{"compound": "Pt3Cd2Cu", "space_group": "P-3m1", "method": "HSE06", "lowest zone-centre optic mode frequency (negative when imaginary) [cm-1]": 40.26}
{"compound": "CdHgSeTe", "space_group": "Pm", "system": "+0.8% uniaxial strain along [001]", "method": "PBEsol", "lowest zone-centre optic mode frequency (negative when imaginary) [cm-1]": 21.39}
{"compound": "cubic Ce3CrN", "space_group": "Pm-3m", "system": "on the lattice of Ce3AlN", "method": "PBEsol", "lowest zone-centre optic mode frequency (negative when imaginary) [cm-1]": 57.69}
{"compound": "BaSrAsI", "space_group": "R3m", "system": "+0.8% biaxial strain in the (11-20) plane", "method": "r2SCAN", "lowest zone-centre optic mode frequency (negative when imaginary) [cm-1]": 51.79}
{"compound": "orthorhombic Sn3PbSi2", "space_group": "Imm2", "system": "+3.6% biaxial strain in the (100) plane, other dimensions held", "method": "PBEsol", "lowest zone-centre optic mode frequency (negative when imaginary) [cm-1]": 34.20}
{"compound": "1T-PdSe2", "system": "+1.5% shear strain between [0001] and [1-100]", "method": "PBEsol", "lowest zone-centre optic mode frequency (negative when imaginary) [cm-1]": 110.5}
{"compound": "orthorhombic ordered Ge0.5Si0.5O2", "space_group": "Cmmm", "system": "+1.5% shear strain between [001] and [100]", "method": "r2SCAN", "lowest zone-centre optic mode frequency (negative when imaginary) [cm-1]": 195.5, "directionally averaged lattice thermal conductivity κL at 300 K [W m-1 K-1]": 54.83, "average lattice thermal conductivity of the isotopically pure crystal at 300 K [W m-1 K-1]": 57.57}
{"compound": "orthorhombic HfNb2Mo3", "space_group": "Cmmm", "system": "on the lattice of TiNb2Mo3", "method": "PBEsol", "lowest zone-centre optic mode frequency (negative when imaginary) [cm-1]": 121.1}
{"compound": "orthorhombic ordered BaS0.25Se0.75", "space_group": "Cmmm", "system": "+2.4% biaxial strain in the (100) plane, other dimensions held", "method": "r2SCAN", "lowest zone-centre optic mode frequency (negative when imaginary) [cm-1]": 56.08, "ε∞ (isotropic average)": 4.566, "mean long-wavelength refractive index": 2.137}
{"compound": "rhombohedral ordered PbSe0.8Te0.2", "space_group": "R-3m", "method": "r2SCAN", "lowest zone-centre optic mode frequency (negative when imaginary) [cm-1]": 21.30}
{"compound": "orthorhombic RuPtO4", "space_group": "Cmmm", "system": "at 4 GPa", "method": "SevenNet-0 (machine-learned potential)", "lowest zone-centre optic mode frequency (negative when imaginary) [cm-1]": 92.68}
{"compound": "In3AlP3Sb", "space_group": "R3m", "method": "PET-OMat-S (machine-learned potential)", "lowest zone-centre optic mode frequency (negative when imaginary) [cm-1]": 36.55}
{"compound": "trigonal CuLuSe2", "space_group": "P3m1", "method": "PBEsol", "lowest zone-centre optic mode frequency (negative when imaginary) [cm-1]": 45.98}
{"compound": "tetragonal Ti2CuSn", "space_group": "P4/mmm", "method": "PBEsol", "lowest zone-centre optic mode frequency (negative when imaginary) [cm-1]": 132.2, "phonon resistivity ρph perpendicular to c at T = 300 K [μΩ cm]": 18.71, "phonon-limited electrical resistivity ρc at 300 K [μΩ cm]": 45.64, "λep": 0.397, "conduction-electron mean free path at 300 K [nm]": 4.235}
{"compound": "AuAlS2", "space_group": "P2/c", "system": "+1.5% uniaxial strain along [001]", "method": "PET-OMat-S+D3(BJ) (machine-learned potential)", "lowest zone-centre optic mode frequency (negative when imaginary) [cm-1]": 44.61}
{"compound": "hexagonal RbZnP", "space_group": "P63/mmc", "method": "MACE-MPA-0 (machine-learned potential)", "lowest zone-centre optic mode frequency (negative when imaginary) [cm-1]": 49.32}
{"compound": "trigonal ZnNbF6", "space_group": "P312", "method": "LDA", "lowest zone-centre optic mode frequency (negative when imaginary) [cm-1]": 103.5}
{"compound": "orthorhombic RbAuS", "space_group": "Cmcm", "method": "r2SCAN", "lowest zone-centre optic mode frequency (negative when imaginary) [cm-1]": 34.43, "directionally averaged lattice thermal conductivity κL at 300 K [W m-1 K-1]": 0.937, "average lattice thermal conductivity of the isotopically pure crystal at 300 K [W m-1 K-1]": 0.940}
{"compound": "rhombohedral CaBiO3", "space_group": "R3", "system": "at 10 GPa", "method": "PBEsol", "lowest zone-centre optic mode frequency (negative when imaginary) [cm-1]": 115.4, "ε∞ (isotropic average)": 5.311, "mean long-wavelength refractive index": 2.304}
{"compound": "α-Li2O", "method": "PBEsol", "lowest zone-centre optic mode frequency (negative when imaginary) [cm-1]": 450.6, "directionally averaged lattice thermal conductivity κL at 300 K [W m-1 K-1]": 20.76, "average lattice thermal conductivity of the isotopically pure crystal at 300 K [W m-1 K-1]": 21.45}
{"compound": "tetragonal Zn2MgAl2", "space_group": "I4/mmm", "method": "HSE06", "lowest zone-centre optic mode frequency (negative when imaginary) [cm-1]": 103.5}
{"compound": "orthorhombic Ca2ZnO3", "space_group": "Pnma", "method": "rigid-ion Morse (force field)", "lowest zone-centre optic mode frequency (negative when imaginary) [cm-1]": 71.06}
{"compound": "tetragonal ZnGa2SnN4", "space_group": "I-42m", "method": "PET-MAD-S 1.6+D3(BJ) (machine-learned potential)", "lowest zone-centre optic mode frequency (negative when imaginary) [cm-1]": 167.9, "directionally averaged lattice thermal conductivity κL at 300 K [W m-1 K-1]": 75.26, "lattice thermal conductivity κ⊥ (normal to c) at 300 K [W m-1 K-1]": 77.00, "κL along the c axis at 300 K [W m-1 K-1]": 71.78, "average lattice thermal conductivity of the isotopically pure crystal at 300 K [W m-1 K-1]": 88.58}
{"compound": "Cd4SSe2Te", "space_group": "P3m1", "method": "r2SCAN", "lowest zone-centre optic mode frequency (negative when imaginary) [cm-1]": 24.42, "directionally averaged lattice thermal conductivity κL at 300 K [W m-1 K-1]": 4.581, "lattice thermal conductivity κ⊥ (normal to c) at 300 K [W m-1 K-1]": 4.837, "average lattice thermal conductivity of the isotopically pure crystal at 300 K [W m-1 K-1]": 4.654}